GdKO2 (R-3m)
functional: r²SCAN
E_f: -2.66 eV/atom